Computed values

DFT (PBEsol) predicts that TaW (space group Cmmm) has an atomic volume of 17 Å³/atom.

MACE-MPA-0 (machine-learned potential) gives O₆SiSnZn₂ (space group R3) a C11 of 288.3 GPa, a C12 of 124.2 GPa, a C13 of 52.27 GPa, a C33 of 187.7 GPa and a C44 of 4.75 GPa.

AM05 predicts that PdCuAl2 (space group P-3m1) (on the lattice of AuCuAl2) has a calculated E_gap of 0.0 eV.

MACE-MPA-0 (machine-learned potential) predicts that YTlSSe (space group R3m) has an E_f of -1.5 eV per atom.

MACE-MPA-0 (machine-learned potential) gives BInNP (space group P3m1) a bulk modulus K of 76 GPa.

DFT (PBE) predicts that N₃Ta₂W (space group P6̄) has a density of electronic states g(E) within roughly 0.2 eV on either side of the Fermi level of 0.395 states/eV per atom.

PET-OMat-S (machine-learned potential) gives PtFe3SiS2 (space group R-3m) (remark: doubtful: it relaxed to a cell whose proportions differ from the given one's by over 8%; without LO-TO splitting) a highest-frequency Γ mode without LO–TO splitting of 447 cm⁻¹.

r2SCAN meta-GGA predicts that AsGaInN (space group P3m1) has a lattice parameter a of 3.767 Å, a c-axis lattice parameter of 6.180 Å, a ρ of 5.981 g/cm^3, an avg. NN distance rNN of 2.137 Å, a shortest center-to-vertex distance in the As coordination polyhedron of 2.381 Å and a maximum distance from As to its first-shell neighbors of 2.643 Å.

PET-OMat-S (machine-learned potential) gives Ga₄N₃P (space group P3m1) an atomic volume of 14 Å³/atom.

r2SCAN meta-GGA gives Ge (space group Ia-3) (remark: doubtful: it includes the strain energy of another functional's geometry) a relative total energy (P63/mmc phase taken as zero) of 157.6 meV per atom.

DFT (PBEsol) predicts that Ga₂MnNi (space group Fm3̄m) (remark: doubtful) has a density of electronic states g(E) within roughly 0.2 eV on either side of the Fermi level of 0.587 states/eV per atom.

DFT-LDA gives Sn2F3I (space group Cmcm) (+0.5% uniaxial strain along [100]) (remark: doubtful) an average electron effective mass of 0.58 m₀.

PBE0@PBE gives C₂SiZr (space group P6₃mc) a calculated minimum direct energy gap of 1.934 eV.

DFT (PBEsol) predicts that L10 MnPt (-1% biaxial strain in the (110) plane) (remark: not the ground state) has a total magnetic moment per atom of 2.1 μB/atom.

HSE06@PBE gives KO₂Y (space group R3̄m) a calculated E_gap of 5.7 eV.

revTPSS gives a 2D sheet of chromium(III) chloride a calculated E_gap of 2.3 eV.

WC predicts that CaO₄Zn₃ (space group Amm2) (remark: without LO-TO splitting) has a highest-frequency Γ mode without LO–TO splitting of 599 cm⁻¹.

r2SCAN meta-GGA predicts that CMo₂N₂Ta (space group Amm2) has an atomic volume of 10 Å³/atom.

DFT-LDA predicts that HfPtS₄ (space group P2/m) has a direction-averaged hole mass mh (harmonic mean) of 0.557 m₀.

PBE+D3 predicts that AlGa₂InP₄ (space group P3m1) has an E_f of -0.4 eV per atom.

r2SCAN meta-GGA predicts that Ge₃N₈Si₃ (space group Imm2) has a calculated minimum direct energy gap of 2.568 eV.

DFT (PBEsol) gives CdZnSeTe (space group R3m) (+1% uniaxial strain along [1-100]) a lowest Γ-point phonon frequency excluding acoustic modes (imaginary reported as negative) of 37.87 cm⁻¹.

r2SCAN meta-GGA predicts that silica (space group C222₁) (-4.5% biaxial strain in the (100) plane, other dimensions held) has an avg. NN distance rNN of 1.602 Å, a shortest center-to-vertex distance in the Si coordination polyhedron of 1.591 Å and a maximum distance from Si to its first-shell neighbors of 1.619 Å.

PBE+U gives TiSiO4 (space group F-43m) an atomic volume of 21 Å³/atom.

r2SCAN meta-GGA predicts that AsIn₄P₂Sb (space group Pm) (-0.75% uniaxial strain along [001]) has a lattice parameter a of 7.492 Å, a lattice parameter b of 4.335 Å, a c-axis lattice parameter of 7.457 Å, a ρ of 5.208 g/cm^3, an avg. NN distance rNN of 2.601 Å and a shortest center-to-vertex distance in the As coordination polyhedron of 2.616 Å.

DFT (PBE) predicts that HfKLaNbO₆ (space group F4̄3m) (remark: doubtful: it includes the strain energy of another functional's geometry) has an E_f of -2.9 eV per atom.

rigid-ion Morse (force field) predicts that GeO₄Si (space group Cmmm) (+1% biaxial strain in the (100) plane, other dimensions held) has an E_strain of 3.882 meV per atom and an average in-plane normal stress (+ tensile, − compressive) of 6.853 GPa.

DFT (PBE) predicts that C₂CdHgO₆ (space group R3̄) (+3% biaxial strain in the (0001) plane) has an average electron effective mass of 0.55 m₀.

SCAN predicts that MoS₂Se₂Ta (space group P3m1) (at 4.5 GPa) has a density of electronic states g(E) within roughly 0.2 eV on either side of the Fermi level of 0.429 states/eV per atom.

PET-OMat-S (machine-learned potential) predicts that Al₂GaInN₄ (space group Ama2) has an atomic volume of 12 Å³/atom.

DFT (PBE) predicts that Ge₃O₈Sn (space group Cmmm) has a direction-averaged hole mass mh (harmonic mean) of 1.420 m₀.

MACE-MPA-0 (machine-learned potential) gives O₆Pb₂SnTi (space group P4/mmm) (at 2.5 GPa) an atomic volume of 13 Å³/atom.